Crystal  System  Method  Remark  Energy of the transition state relative to the gas-phase reactant [eV]
reaction Ru(dmbd)(CO)3* → Ru(dmbd)(CO)2* + CO* on Ru(0001) precovered with 3.8 CO per nm²  1.59 nm² cell, dmbd: 2,3-dimethylbutadiene  RPBE//rev-vdW-DF2  the top lies below the separated reactants or products  -0.42